First-principles data

AlGa2P2Sb (space group Imm2), -1.5% (001) biaxial strain by GGA-PBEsol -> directionally averaged hole effective mass (harmonic mean) 0.189 m₀, E_strained − E_unstrained 3.775 meV/atom, average in-plane stress (tensile positive) -1.799 GPa